{"formula": "α-silver aluminum oxide", "case": "Co-on-Ag substitution (CoAg), substituted fraction x = 1/7", "xc": "DFT-PBEsol", "substitution energy [eV]": 0.94}
{"formula": "orthorhombic hafnium chromium silicide (HfCrSi)", "sg": "Pnma", "case": "Ta-on-Hf substitution (TaHf), substituted fraction x = 1/8", "xc": "DFT (r2SCAN)", "substitution energy [eV]": 0.48}
{"formula": "rhombohedral tin germanide (Sn₃Ge₄)", "sg": "R3̄m", "case": "As-on-Ge substitution (AsGe) (site 2 of 4), substituted fraction x = 1/24", "xc": "N12", "remark": "doubtful: it includes the strain energy of another functional's geometry", "substitution energy [eV]": 0.13}
{"formula": "tetragonal bismuth aluminum oxide (BiAlO₃)", "sg": "P4mm", "case": "Ti-on-Al substitution (TiAl), substituted fraction x = 1/8", "xc": "SevenNet-l3i5 (machine-learned potential)", "substitution energy [eV]": -0.59}